First-principles data

Task: estimate the PBE+D3(BJ) result for the neutral H_{i} defect in GaAlSr6N6 (P-6) (28-atom cell, from the pure elements) (remark: doubtful: it includes the strain energy of another functional's geometry).
Answer: ΔEf -0.07 eV

Task: estimate the PET-OMat-S (machine-learned potential) result for the neutral Vac_{Al} defect in AlGaN2 (P3m1) (36-atom cell, from the pure elements).
Answer: ΔEf 9.21 eV

Q: What does r2SCAN give for the neutral Vac_{Hf} defect in ZrHfSe3Te (P3m1) (24-atom cell, from the pure elements) (remark: doubtful: it includes the strain energy of another functional's geometry)?
A: The ΔEf is 5.07 eV.

Task: estimate the SevenNet-l3i5 (machine-learned potential) result for the neutral Vac_{Zr} defect in anatase-type zirconia (I41/amd) (30-atom cell, O-rich).
Answer: ΔEf 6.63 eV

Task: estimate the SevenNet-0 (machine-learned potential) result for a neutral Pd vacancy in PtPdTe4 (P21/c) (24-atom cell, from the pure elements) (remark: doubtful: it includes the strain energy of another functional's geometry).
Answer: ΔEf 0.89 eV

Q: What does SevenNet-l3i5+D3(BJ) (machine-learned potential) give for the neutral Y_{La} defect in Al2YLaO6 (R32) (40-atom cell, from the pure elements)?
A: The ΔEf is 0.15 eV.

Task: estimate the PET-OMat-S (machine-learned potential) result for the neutral Vac_{Pb} defect in Pb2K (Fd-3m) (24-atom cell, K-rich).
Answer: ΔEf 0.16 eV

Q: What does PBE give for the neutral Si_{i} defect in GeSi2N4 (Cc) (28-atom cell, from the pure elements) (remark: doubtful)?
A: The ΔEf is 7.33 eV.